Simulation summary

1. clean AlN(10-10) surface, O atom (bonded to N, and to Al of the surface) of intact adsorbed N2O, adsorption density 1.08 nm⁻²: PBEsol ΔSCF on r²SCAN+rVV10 geometries (remark: not checked against measurements) O 1s core-level shift (CLS) from the line of O bound to N in gas-phase N2O -5.20 eV
2. (-111) face of monoclinic-phase HfO2 hydroxylated to 2.3 terminal and 2.3 bridging OH nm⁻² with 2.3 coadsorbed H2O nm⁻², O atom (bonded to Ru; accepting an H bond from O) of intact adsorbed RuO4, adsorption density 0.76 nm⁻²: HSE06 ΔSCF on r²SCAN+rVV10 geometries (remark: not checked against measurements; a bond of the surface opens; less sure, as electrons probably drifted into a level that the hole pulls down) O 1s core-level shift (CLS) from the line of O bound to Ru in gas-phase RuO4 -3.74 eV